DFT results

Formula	Space group	System	Method	Remark	Ionization energy [eV]	measured
α-Ga₂O₃(0001) surface	-	9.0 Å film	AM05	-	6.9	-
ordered GaTe₀.₅Se₀.₅	-	two-dimensional crystal	HSE03	doubtful	6.0	-
rhombohedral RbO₃Cl(112̄0) surface	R3m	6.1 Å film	HSE06@PBE	-	7.6	-
rhombohedral Sb₂Te₃	R3̄m	two-dimensional crystal, 3 layers	LDA	-	4.8	-
orthorhombic ordered Sn₀.₅Ge₀.₅O₂(100) surface	Cmmm	6.5 Å film	PBE0@PBE	-	9.9	-
InGa3Se4	-	sheet	PBE	doubtful	5.8	-
monoclinic MoO₂Br₂	Cc	two-dimensional crystal, 2 layers	HSE06@PBE	-	7.6	-
HgCdSTe	R3m	(11-20) surface, 4.4 Å film	PBE	-	5.5	-
chalcopyrite MgSiN2	I-42d	(110) surface, 8.2 Å film	PBE	-	5.3	-
InSb(110) surface	-	14.1 Å film	PBE	-	4.5	ionisation energy = 4.77 eV (single crystal, (110) face, photoelectric threshold)
alpha-quartz SiO2	P3121	(0001) surface, 7.4 Å film	r2SCAN	-	8.8	SiO2 (amorphous): ionisation energy = 9.4 eV
rhombohedral PbSiC₂(112̄0) surface	R3m	3.4 Å film	PBE	-	4.9	-
HfSn₃S₈	-	two-dimensional crystal	optB88-vdW	-	7.0	-
monoclinic WSeS	C2/m	two-dimensional crystal, 2 layers	r²SCAN+D3(BJ)-ATM	-	5.3	-
Tl₂O	-	N replacing O in a sheet, 11.1% N	r2SCAN	-	4.7	-
trigonal ordered GaSe₀.₅S₀.₅	P3̄m1	two-dimensional crystal, 2 layers	PBE+D3(BJ)	-	5.8	-